Simulation summary

At the scalar-relativistic r2SCAN level, an isolated pair of neutral Ca and Ba atoms (lowest electronic state found) (remark: the basis may hold a barely bound electron too tightly) shows an energy of the next electron configuration found above the lowest (0.6 Å apart) of 0.38 eV.
At the scalar-relativistic r2SCAN level, an isolated pair of neutral O and Pt atoms (lowest electronic state found) shows an energy of the next electron configuration found above the lowest (0.35 Å apart) of 0.40 eV, an energy of the next electron configuration found above the lowest (0.4 Å apart) of 0.84 eV, an energy of the next electron configuration found above the lowest (0.45 Å apart) of 0.58 eV, an energy of the next electron configuration found above the lowest (0.5 Å apart) of 0.02 eV, an energy of the next electron configuration found above the lowest (0.8 Å apart) of 0.95 eV and an energy of the next electron configuration found above the lowest (0.9 Å apart) of 0.88 eV.
According to scalar-relativistic r2SCAN, a pair of neutral Mo and Ru atoms in vacuum (lowest-energy electronic state found) has an energy of the next electron configuration found above the lowest (1.4 Å apart) of 0.29 eV, an energy of the next electron configuration found above the lowest (1.5 Å apart) of 0.53 eV, an energy of the next electron configuration found above the lowest (1.6 Å apart) of 0.66 eV, an energy of the next electron configuration found above the lowest (1.8 Å apart) of 0.65 eV and an energy of the next electron configuration found above the lowest (2 Å apart) of 0.56 eV.
At the scalar-relativistic r2SCAN level, a pair of neutral Be and Cu atoms in vacuum (lowest-energy electronic state found) shows an energy of the next electron configuration found above the lowest (0.9 Å apart) of 0.05 eV, an energy of the next electron configuration found above the lowest (1 Å apart) of 0.26 eV, an energy of the next electron configuration found above the lowest (1.1 Å apart) of 0.44 eV, an energy of the next electron configuration found above the lowest (1.2 Å apart) of 0.61 eV, an energy of the next electron configuration found above the lowest (1.3 Å apart) of 0.78 eV and an energy of the next electron configuration found above the lowest (1.4 Å apart) of 0.95 eV.
At the scalar-relativistic r2SCAN level, a pair of neutral V and Pb atoms in vacuum (lowest-energy electronic state found) shows an energy of the next electron configuration found above the lowest (0.3 Å apart) of 0.17 eV, an energy of the next electron configuration found above the lowest (0.6 Å apart) of 0.56 eV, an energy of the next electron configuration found above the lowest (0.7 Å apart) of 0.71 eV, an energy of the next electron configuration found above the lowest (0.8 Å apart) of 0.99 eV, an energy of the next electron configuration found above the lowest (0.9 Å apart) of 0.81 eV and an energy of the next electron configuration found above the lowest (1 Å apart) of 0.46 eV.
According to scalar-relativistic r2SCAN, a pair of neutral Co and Pt atoms in vacuum (lowest-energy electronic state found) has an energy of the next electron configuration found above the lowest (1.5 Å apart) of 0.99 eV, an energy of the next electron configuration found above the lowest (1.6 Å apart) of 0.43 eV, an energy of the next electron configuration found above the lowest (1.8 Å apart) of 0.02 eV and an energy of the next electron configuration found above the lowest (2 Å apart) of 0.05 eV.
According to scalar-relativistic r2SCAN, a pair of neutral Sr and Lu atoms in vacuum (lowest-energy electronic state found) has an energy of the next electron configuration found above the lowest (2.6 Å apart) of 0.73 eV, an energy of the next electron configuration found above the lowest (2.8 Å apart) of 0.70 eV and an energy of the next electron configuration found above the lowest (3 Å apart) of 0.50 eV.
According to scalar-relativistic r2SCAN, a pair of neutral Rb and W atoms in vacuum (lowest-energy electronic state found) has an energy of the next electron configuration found above the lowest (1.4 Å apart) of 0.76 eV, an energy of the next electron configuration found above the lowest (1.5 Å apart) of 0.34 eV, an energy of the next electron configuration found above the lowest (1.6 Å apart) of 0.02 eV, an energy of the next electron configuration found above the lowest (1.8 Å apart) of 0.08 eV, an energy of the next electron configuration found above the lowest (2 Å apart) of 0.53 eV and an energy of the next electron configuration found above the lowest (2.2 Å apart) of 0.93 eV.
At the scalar-relativistic r2SCAN level, a pair of neutral In and Lu atoms in vacuum (lowest-energy electronic state found) shows an energy of the next electron configuration found above the lowest (0.4 Å apart) of 0.88 eV, an energy of the next electron configuration found above the lowest (0.45 Å apart) of 0.34 eV, an energy of the next electron configuration found above the lowest (0.5 Å apart) of 0.27 eV, an energy of the next electron configuration found above the lowest (0.6 Å apart) of 0.06 eV, an energy of the next electron configuration found above the lowest (0.7 Å apart) of 0.81 eV and an energy of the next electron configuration found above the lowest (0.8 Å apart) of 0.93 eV.
At the scalar-relativistic r2SCAN level, a pair of neutral Zn and Mo atoms in vacuum (lowest-energy electronic state found) shows an energy of the next electron configuration found above the lowest (1.4 Å apart) of 0.23 eV, an energy of the next electron configuration found above the lowest (1.5 Å apart) of 0.16 eV, an energy of the next electron configuration found above the lowest (1.6 Å apart) of 0.50 eV, an energy of the next electron configuration found above the lowest (1.8 Å apart) of 0.07 eV and an energy of the next electron configuration found above the lowest (2 Å apart) of 0.58 eV.
At the scalar-relativistic r2SCAN level, a pair of neutral O and W atoms in vacuum (lowest-energy electronic state found) shows an energy of the next electron configuration found above the lowest (1 Å apart) of 0.05 eV, an energy of the next electron configuration found above the lowest (1.1 Å apart) of 0.64 eV, an energy of the next electron configuration found above the lowest (1.2 Å apart) of 0.72 eV, an energy of the next electron configuration found above the lowest (1.3 Å apart) of 0.77 eV, an energy of the next electron configuration found above the lowest (1.4 Å apart) of 0.80 eV and an energy of the next electron configuration found above the lowest (1.5 Å apart) of 0.80 eV.
At the scalar-relativistic r2SCAN level, a pair of neutral B and Co atoms in vacuum (lowest-energy electronic state found) shows an energy of the next electron configuration found above the lowest (0.1 Å apart) of 0.53 eV, an energy of the next electron configuration found above the lowest (0.125 Å apart) of 0.55 eV, an energy of the next electron configuration found above the lowest (0.15 Å apart) of 0.47 eV, an energy of the next electron configuration found above the lowest (0.2 Å apart) of 0.17 eV, an energy of the next electron configuration found above the lowest (0.25 Å apart) of 0.05 eV and an energy of the next electron configuration found above the lowest (0.3 Å apart) of 0.09 eV.